Simulation summary

compound; case; functional; remark; log10[uptake rate on W(110) / uptake rate on SiO2] at 150 °C; log10[uptake rate on W(110) / uptake rate on SiO2] at 250 °C
bare W(110) versus amorphous SiO2 with 4.1 OH per nm²; "initial uptake of HfCl4 after the inhibitor bis(dimethylamino)dimethylsilane (100 Pa; a layer with a one-molecule gap in each cell wherever it stays), precursor at 10 Pa"; transition-state theory on rev-vdW-DF2//r²SCAN+rVV10 (no better than guessing on published processes); "this method missed its lab check on sticking probabilities; first steps on ideal surfaces, not a film's selectivity; one patch of a glass that a learned potential made; the slab has a lower form; this approach missed its lab check on selectivity; uptake on SiO2 may be too high; uptake on W(110) may be too high"; 2.3; 2.8